{"compound": "zinc-blende GaAs", "space_group": "F-43m", "system": "interstitial As, charge 0, spin 1/2, about Cs symmetry, nucleus: As with 3 Ga at 2.35 to 2.73 Å and 1 As at 2.38 Å, part of the defect and with the most spin", "method": "r2SCAN on HSE06 geometries", "remark": "the isotropic part lacks core polarization; in a test radical the isotropic part was over 25% off the all-electron value", "isotropic part of the ⁷⁵As hyperfine interaction [MHz]": -40.6, "b(⁷⁵As) (anisotropic hf term, A∥ = a + 2b) [MHz]": 141}